Computed values

Crystal & Space group & System & Functional & d$_{min}$(B-Zr) [Å] & d(B–V_N) with the vacancy at the nearest ideal N site [Å] \\
\hline
N1 Zr1 & Fm-3m & B at a vacancy trap on the N sublattice, B coordinated by 6 Zr & r2SCAN meta-GGA & 2.30 & 0.00 \\